First-principles data

HSE06+D3 gives SiSSe (Ima2) ((010) plane strained biaxially by +2%, remaining dimensions unchanged) (remark: without LO-TO splitting) a highest optical phonon frequency at Γ of 591 cm-1.

DFT (PBEsol) predicts that wurtz-stannite ZnCu2SiS4 ((001) plane strained biaxially by +1.5%, remaining dimensions unchanged) (remark: without LO-TO splitting) has a highest optical phonon frequency at Γ of 492 cm-1.

DFT (PBEsol) gives SbAlNP (P222_1) (remark: without LO-TO splitting) a highest optical phonon frequency at Γ of 775 cm-1.

DFT (PBEsol) predicts that ordered Cs1.5Na1.5P (R-3m) (remark: without LO-TO splitting) has a highest optical phonon frequency at Γ of 294 cm-1.